r2SCAN+D3(BJ) run on VIn3O4Cl4 in Fmm2, no. 42 finished: magnetization M = 0.2 μB per atom
r2SCAN meta-GGA run on SbRuF6 in R-3 (remark: without LO-TO splitting) finished: highest optical phonon frequency at Γ = 539 cm^-1
rVV10 run on Ge2S3 in R-3, no. 148, +1% uniaxial deformation along [0001] (remark: without LO-TO splitting) finished: highest optical phonon frequency at Γ = 274 cm^-1
DFT (PBEsol) run on Ba2Sr4ZrO8 in I4/mmm, no. 139 finished: atomic volume = 18 Å3/atom
PET-OMat-S (machine-learned potential) run on AgAlSeTe in I2_12_12_1, no. 24 finished: isotropic shear modulus μ (Hill approximation) = 16.49 GPa, Young's modulus (Voigt–Reuss–Hill average) = 44.02 GPa, Poisson's ratio from the Hill-averaged bulk and shear moduli = 0.335, longitudinal wave velocity of the polycrystalline aggregate = 3.642 km s⁻¹, transverse wave speed c_T in a polycrystalline solid = 1.816 km s⁻¹, Debye temperature from elastic wave velocities = 199.0 K
DFT (PBEsol) run on GaAl3N3P in Cm (remark: doubtful) finished: N(E) within ~0.2 eV of E_F = 0.046 states/eV per atom
DFT (PBEsol) run on Cu3AsS4 in P-43m, +2.4% biaxial strain in the (001) plane, other dimensions held (remark: without LO-TO splitting) finished: highest optical phonon frequency at Γ = 307 cm^-1
r2SCAN+SOC run on Ca2AgGa in Fm-3m, no. 225 finished: formation enthalpy = -0.4 eV atom⁻¹
HSE06 hybrid DFT run on BaCaCu4Si4 in Cmmm, no. 65 (remark: without LO-TO splitting) finished: highest optical phonon frequency at Γ = 365 cm^-1
HSE06 hybrid DFT run on WPd3In2 in P4/mmm, no. 123 finished: atomic volume = 16 Å3/atom
HSE06 hybrid DFT run on TiNb3 in Immm, no. 71 (remark: without LO-TO splitting) finished: highest optical phonon frequency at Γ = 220 cm^-1
MS1 run on TaFePtPd in I-4m2, +1% biaxial strain in the (001) plane finished: magnetization M = 0.5 μB per atom
DFT (PBEsol) run on SrPd3PtAg in R3m, no. 160 finished: K_0 = 130 GPa
r2SCAN meta-GGA run on SrSnPbTe3 in Imm2, on the lattice of CaSnPbTe3 (remark: without LO-TO splitting) finished: highest optical phonon frequency at Γ = 161 cm^-1
HSE06 hybrid DFT run on PtAu3 in C2/m finished: N(E) within ~0.2 eV of E_F = 0.292 states/eV per atom, mean Fermi velocity ⟨v_F⟩ = 9.735 10⁵ m/s
HSE06 hybrid DFT run on HfGeO4 in Cmmm, no. 65, +2% (001) biaxial strain finished: computed E_g (direct) = 3.301 eV
r2SCAN meta-GGA run on PtF3 in R-3c, no. 167 finished: lowest zone-center optical phonon frequency (negative if imaginary) = 107.4 cm^-1
HSE06 hybrid DFT run on Ba2SnGeO6 in P2_1, no. 4 finished: computed band gap = 4.4 eV
r2SCAN meta-GGA run on CoB2 in P6_3/mmc, no. 194, using the RuB2 cell parameters finished: avg. NN distance r_NN = 1.953 Å, Co-site bond length averaged over the 8 nearest neighbours = 2.206 Å
r2SCAN+D3(BJ) run on ZnAsS3 in C2/m, no. 12, +1.5% (001) biaxial strain finished: lowest zone-center optical phonon frequency (negative if imaginary) = 49.01 cm^-1
rVV10 run on ZrPtSSe3 in Pm, no. 6, using the TiPtSSe3 cell parameters finished: lowest zone-center optical phonon frequency (negative if imaginary) = 82.34 cm^-1
HSE06 hybrid DFT run on Ca2RhPdGa in Imm2 (remark: without LO-TO splitting) finished: highest optical phonon frequency at Γ = 239 cm^-1
HSE06 hybrid DFT run on ZnIr2S4 in Fd-3m, no. 227 finished: computed band gap = 2.1 eV
DFT (PBEsol) run on Ti4CuZn in P4/mmm, no. 123 finished: N(E) within ~0.2 eV of E_F = 0.893 states/eV per atom, isotropic shear modulus μ (Hill approximation) = 45.54 GPa, Young's modulus (Voigt–Reuss–Hill average) = 122.2 GPa, c11 = 192.9 GPa, c12 = 64.87 GPa, c13 = 124.4 GPa